At the PBEsol+D3(BJ) level, the (11-20) surface of trigonal InGaAlAs₃ in #156 (4.1 Å thin film) shows a valence band maximum below the vacuum level of 5.3 eV. According to HISS, the (100) surface of tetragonal AgZn₂GaO₄ in #121 (7.2 Å thin film) has a valence band maximum below the vacuum level of 8.3 eV. According to HSEsol, the (100) surface of orthorhombic CsPb₂Cl₅ in #71 (10.8 Å thin film) has a valence band maximum below the vacuum level of 6.8 eV. At the HISS level, the (110) surface of monoclinic K₂VBr₆ in #12 (11.7 Å thin film) (remark: doubtful: this k-mesh is coarse for a metal) shows a valence band maximum below the vacuum level of 7.6 eV. At the PBEsol+D3 level, the (11-20) surface of hexagonal CsZnAs in #187 (8.4 Å thin film) shows a valence band maximum below the vacuum level of 3.0 eV. At the rMS-RPBEl level, the (10-10) surface of BaTlSb in P63mc (16.7 Å film) shows a valence band maximum below the vacuum level of 3.1 eV. At the r2SCAN level, the (11-20) surface of Y2CS in P63/mmc (3.7 Å film) shows a valence band maximum below the vacuum level of 3.3 eV. At the rev-vdW-DF2 level, the (11-20) surface of rhombohedral RbLi₂YCl₆ in #148 (9.7 Å thin film) shows a valence band maximum below the vacuum level of 7.3 eV.